First-principles data

- orthorhombic YCrFe11 (space group Imm2): r2SCAN+SOC orbital moments (spins along c, Y) -0.007 μB, orbital moments (spins along c, Cr) -0.023 μB, orbital moments (spins along a, Y) -0.006 μB
- monoclinic Co4Ni2Pd3 (space group C2/m): r2SCAN+SOC orbital moments (spins along [−0.47 0 1], Ni) 0.055 μB